Simulation summary

PET-OMat-S (machine-learned potential) predicts that Pt3Zn2Sn [P-3m1, no. 164] has a min. optical phonon freq. at Γ (imag. as negative) of 54.83 cm⁻¹.

PET-MAD-S 1.6 (machine-learned potential) predicts that Y4Ag3In [P4/mmm] has a min. optical phonon freq. at Γ (imag. as negative) of 46.47 cm⁻¹.

SevenNet-0 (machine-learned potential) predicts that PdNi5 [P-62m, no. 189] has a min. optical phonon freq. at Γ (imag. as negative) of 118.5 cm⁻¹.

GAM gives KTl2TaSe4 [I-42m, no. 121] a min. optical phonon freq. at Γ (imag. as negative) of 21.09 cm⁻¹.